DFT results

r2SCAN+D3(BJ)+SOC gives the (11-20) face of trigonal N4Ta2TiW (P3m1, #156) (5.8 Å thick film) an electronic DOS in a window of about ±0.2 eV centered on the Fermi energy of 0.604 states/eV per atom.
MS-B86bl predicts that the (1 1 0) face of tetragonal MoV (P4/nmm, #129) (10.8 Å thick film) has an electronic DOS in a window of about ±0.2 eV centered on the Fermi energy of 0.901 states/eV per atom.